Crystal, Case, Theory, Remark, Result
CH3CHC adsorbed on Ru(10-15), -, r²SCAN+rVV10//rev-vdW-DF2, the same calculation in rev-vdW-DF2 missed its lab check, formation energy with CH₄(g) and H₂(g) as reference states 1.77 eV
H* on Si-terminated tetragonal MoSi₂(112) with additional Si preadsorbed at a coverage of 7.3 nm⁻², surface cell area 1.24 nm², optB88-vdW//rev-vdW-DF2, the same calculation in rev-vdW-DF2 missed its lab check on clean surfaces; the surface itself rearranges; the layer rearranges into a lower form than its reference; the search may have missed a lower arrangement of the layer, "formation energy w.r.t. H₂ gas -0.41 eV; change in adsorbate binding energy from the clean surface (positive = weakened, negative = strengthened) 0.13 eV"
SiH3 adsorbed on Mo(110) precovered with 7.1 F per nm², 1.12 nm² cell, r²SCAN+rVV10//rev-vdW-DF2, "the same calculation in rev-vdW-DF2 missed its lab check on clean surfaces; the layer rearranges into a higher form than its reference, and a lower one may exist; an adsorbed state may be short-lived", "formation energy with SiH₄(g) and H₂(g) as reference states -2.13 eV; change in adsorbate binding energy from the clean surface (positive = weakened, negative = strengthened) 0.23 eV"
atomic Ir adsorbed on Si-terminated IrSi(011) (axes b < a < c), -, RPBE//rev-vdW-DF2, the same calculation in rev-vdW-DF2 missed its lab check, formation energy relative to Ir(s) 1.08 eV
RhCl₂/Rh(211), -, RPBE//rev-vdW-DF2, the same calculation in rev-vdW-DF2 missed its lab check, "ΔEf (vs. Rh(s), HCl(g), H₂(g)) -1.46 eV"
molecular N₂ at an interstitial site in a-InGaZnO₄ with a reduced density of 5.24 g/cm³, "void-adjacent site where it sits as molecular N₂ in charge state 0, one N bonded to Zn at 2.26 Å and the other to no metal, EF at the CBM, relative to N₂ gas", DD-PBE0, a learned potential made the glass; not checked against measurements; without dispersion; one site in one model, "defect formation energy, q = 0 0.19 eV"
CHNH2 adsorbed on Si-terminated TiSi(210) (axes b < c < a), -, rev-vdW-DF2, this method missed its lab check, "formation energy relative to CH₄(g), NH₃(g) and H₂(g) 0.58 eV"
Co(PF₃)₃ on the Co/Si-terminated (100) surface of CoSi, -, RPBE//rev-vdW-DF2, "the same calculation in rev-vdW-DF2 missed its lab check; some starts fell apart, so it may be short-lived", "ΔE_form (ref. Co(s), HF(g), PH₃(g), H₂(g)) -4.38 eV"